formula	system	functional	remark	maximum PF/τ at room temperature [×10¹⁰ W/(m K² s)]	maximum PF/τ at 600 K [×10¹⁰ W/(m K² s)]	maximum PF/τ at 900 K [×10¹⁰ W/(m K² s)]
2H-silver gallium oxide	CB electrons	r²SCAN + SOC	The undoped crystal's own electrons and holes change the coefficient by 10 μV/K or more up to 10¹⁸ per cm³ at 900 K, and the second set's often at heavier doping and lower temperature too. Those values hang on the gap, and on giving electrons and holes the same relaxation time. r2SCAN usually makes a gap too narrow. HSE06 gives these bands a gap of 2.05 eV	2.6	7.4	13